First-principles data

optB86b-vdW predicts that orthorhombic Ag4Pd2InSb [Immm] (remark: doubtful: it includes the strain energy of another functional's geometry) has an E_mix (ref. Ag6InSb and Pd6InSb, both I4/mmm) of -32.90 meV per atom.